MnNiS3 (R-3, #148) by r2SCAN → density of states at the Fermi energy 0.048 per eV per atom
SnPd6Ca2 (C2/m, #12) by r2SCAN → density of states at the Fermi energy 0.28 per eV per atom
Ga3ZnCa4 (Pmm2, #25) by r2SCAN → density of states at the Fermi energy 0.52 per eV per atom
Cu6Zr2Mg (P6/mmm, #191) by r2SCAN → density of states at the Fermi energy 0.55 per eV per atom
Sn2Zn3Rh2 (P63/mmc, #194) by r2SCAN → density of states at the Fermi energy 0.42 per eV per atom
ordered Hf0.5Zr1.5Ni (Fmm2, #42) by r2SCAN → density of states at the Fermi energy 0.85 per eV per atom
TiNiSi-type PdYbSb by r2SCAN → density of states at the Fermi energy 0.91 per eV per atom
Sn3Pt2PdLa3 (P-62m, #189) by r2SCAN → density of states at the Fermi energy 0.34 per eV per atom
Ga2Ru2SrB (P4/mmm, #123) by r2SCAN → density of states at the Fermi energy 0.36 per eV per atom
BaO4 (C2/c, #15) by r2SCAN → density of states at the Fermi energy 0.40 per eV per atom
Sc2InS (R3m) by r2SCAN → density of states at the Fermi energy 0.46 per eV per atom
MnPbO3 (P2/c, #13) by r2SCAN+U+rVV10 → density of states at the Fermi energy 0.11 per eV per atom
Y3Rh9Si2Bi3 (P-62m) by r2SCAN → density of states at the Fermi energy 0.41 per eV per atom
Ti3MoN4 (Pm-3m) by r2SCAN → density of states at the Fermi energy 0.56 per eV per atom
InAu2GeTe4 (I-4, #82) by r2SCAN+rVV10 → density of states at the Fermi energy 0.46 per eV per atom
CaAu2Ga (R-3m) by r2SCAN → density of states at the Fermi energy 0.39 per eV per atom
GaAlO2 (R-3m) by r2SCAN → density of states at the Fermi energy 0.010 per eV per atom
Pd8GeTe2 (C2/m, #12) by r2SCAN → density of states at the Fermi energy 0.37 per eV per atom
Ti4TaB6 (Cmmm) by r2SCAN → density of states at the Fermi energy 0.41 per eV per atom
VTaGe4 (C2/m, #12) by r2SCAN → density of states at the Fermi energy 0.33 per eV per atom
VMg15 (P-6m2, #187) by r2SCAN → density of states at the Fermi energy 0.33 per eV per atom
Sn8CaSr2 (C2/m, #12) by r2SCAN → density of states at the Fermi energy 0.32 per eV per atom
Mg3InTe4 (I-42m) by r2SCAN+rVV10 → density of states at the Fermi energy 0.43 per eV per atom
Pt2Pd3V (Cmmm, #65) by r2SCAN → density of states at the Fermi energy 1.01 per eV per atom
Ir9Ta2Ti (P4/mmm, #123) by r2SCAN → density of states at the Fermi energy 0.41 per eV per atom
PtPdLaSb2 (P4/nmm, #129) by r2SCAN → density of states at the Fermi energy 0.27 per eV per atom
Ni3Sr2Ge2 (Pmma, #51) by r2SCAN → density of states at the Fermi energy 0.61 per eV per atom
In2Zr5Sc (Pbam, #55) by r2SCAN → density of states at the Fermi energy 0.95 per eV per atom
Co11TiY (Imm2, #44) by r2SCAN → density of states at the Fermi energy 0.74 per eV per atom
AlPd5Sc6 (Cmmm, #65) by r2SCAN → density of states at the Fermi energy 0.64 per eV per atom
HfFe6Al6 (Immm) by r2SCAN → density of states at the Fermi energy 0.41 per eV per atom
CoUB4 (Pbam, #55) by r2SCAN → density of states at the Fermi energy 0.36 per eV per atom